First-principles data

1. NaNiMnTe3 in #11: r²SCAN calculated energy gap including spin-orbit interaction 0.00 eV
2. HfTaN in #156: r²SCAN calculated energy gap including spin-orbit interaction 0.00 eV